r2SCAN+rVV10 run on SiO₂(101) (α-cristobalite, 4.9 single silanols/nm²), band of the free O-H stretch of hydrogen-bonded OH2 bonded to La (one mode per cell) at the reacting site after the step La-O-H* + Hf(NMe2)4 → La-O-Hf(NMe2)3* + HNMe2 (earlier: LaCp3 binds at O-H and loses Cp as CpH, then H2O replaces the grafted group's Cp with OH, releasing CpH (twice)), cell area 1.6 nm² (remark: other bonds also changed, which the equation doesn't show; the product may have lower forms) finished: average length of the bonds undergoing the stretching vibration = 0.960 Å, bond-parallel Cartesian force constant k∥ between the two bonded atoms = 50.1 eV/Å²